First-principles data

Compound  Case  Theory  Remark  Result
amorphous GeO2  one NH3 molecule, at one cell's bottleneck, in a ring of 11 Ge and 11 O atoms, centred 1.67 Å from the nearest atom of the undisturbed glass, closest contact H to O 2.16 Å  transition-state theory on r2SCAN+rVV10  not checked against measurements; a learned potential made the glass; may hold only below about 10^-8 Pa; a lower path may be missing; uncertain by an order of magnitude or more; a real film may be far more permeable  base-10 logarithm of the gas permeability of that cell in mol/(m·s·Pa) at 25 °C in the dilute limit -15.1
a-LaAlO3  one He atom, at one cell's bottleneck, in a ring of 3 Al, 1 La and 4 O atoms, centred 2.04 Å from the nearest atom of the undisturbed glass, closest contact He to O 2.20 Å  transition-state theory on r2SCAN+rVV10  not checked against measurements; a learned potential made the glass; uncertain by an order of magnitude or more; a real film may be far more permeable  base-10 logarithm of the gas permeability of that cell in mol/(m·s·Pa) at 25 °C in the dilute limit -32.6; base-10 logarithm of the gas permeability of that cell in mol/(m·s·Pa) at 200 °C in the dilute limit -25.5; base-10 logarithm of the gas permeability of that cell in mol/(m·s·Pa) at 400 °C in the dilute limit -22.0
amorphous Zr2Al2O7  one triplet O2 molecule  transition-state theory on rev-vdW-DF2 on r2SCAN+rVV10 geometries  not checked against measurements; a learned potential made the glass; the search can miss sites where the gas takes an electron or reacts; for the intact gas, which may also react with the glass; may be too low, as a cell with no path isn't counted; uncertain by an order of magnitude or more; a real film may be far more permeable; in some cells the gas is partly an ion, which semilocal DFT favours, or some of the gas's spin passes to the glass, or a lower path may be missing  log10 permeability in mol/(m s Pa) at 25 °C (dilute-gas limit, median of 3 cells) -89.6; log10 permeability in mol/(m s Pa) at 200 °C (dilute-gas limit, median of 3 cells) -62.2; log10 permeability in mol/(m s Pa) at 400 °C (dilute-gas limit, median of 3 cells) -48.3
a-TiSi2O6  one NH3 molecule, at one cell's bottleneck, in a ring of 3 Ti, 3 Si and 6 O atoms, centred 1.84 Å from the nearest atom of the undisturbed glass, closest contact H to O 2.00 Å  transition-state theory on r2SCAN+rVV10  not checked against measurements; a learned potential made the glass; may hold only below about 10^-7 Pa; uncertain by an order of magnitude or more; a real film may be far more permeable  base-10 logarithm of the gas permeability of that cell in mol/(m·s·Pa) at 25 °C in the dilute limit -23.1
a-As2Se3  one NH3 molecule, at the migration bottleneck of one glass model, centred 2.41 Å from the nearest atom before gas insertion, tightest contact 2.35 Å from guest H to host Se  transition-state theory on r2SCAN+rVV10  not checked against measurements; a learned potential made the glass; may hold only below about 10^4 Pa; a lower path may be missing; uncertain by an order of magnitude or more; a real film may be far more permeable  base-10 logarithm of the gas permeability of that cell in mol/(m·s·Pa) at 25 °C in the dilute limit -22.7
a-CaMgSi2O6  one triplet O2 molecule, at one cell's bottleneck, in a ring of 2 Ca, 1 Mg, 4 Si and 7 O atoms, centred 2.2 Å from the nearest atom of the undisturbed glass, closest contact O to O 2.40 Å  transition-state theory on r2SCAN+rVV10  not checked against measurements; a learned potential made the glass; bonds of the glass change; the search can miss sites where the gas takes an electron or reacts; uncertain by an order of magnitude or more; a real film may be far more permeable  base-10 logarithm of the gas permeability of that cell in mol/(m·s·Pa) at 25 °C in the dilute limit -37.3; base-10 logarithm of the gas permeability of that cell in mol/(m·s·Pa) at 200 °C in the dilute limit -29.2; base-10 logarithm of the gas permeability of that cell in mol/(m·s·Pa) at 400 °C in the dilute limit -25.1; base-10 logarithm of the gas permeability of that cell in mol/(m·s·Pa) at 900 °C in the dilute limit -20.8
a-Sc2O3  one Ar atom, at one cell's bottleneck, in a ring of 4 Sc and 4 O atoms, centred 1.71 Å from the nearest atom of the undisturbed glass, closest contact Ar to O 2.35 Å  transition-state theory on r2SCAN+rVV10  not checked against measurements; a learned potential made the glass; bonds of the glass change; a lower path may be missing; uncertain by an order of magnitude or more; a real film may be far more permeable  base-10 logarithm of the gas permeability of that cell in mol/(m·s·Pa) at 25 °C in the dilute limit -96.7; base-10 logarithm of the gas permeability of that cell in mol/(m·s·Pa) at 200 °C in the dilute limit -66.3; base-10 logarithm of the gas permeability of that cell in mol/(m·s·Pa) at 400 °C in the dilute limit -50.9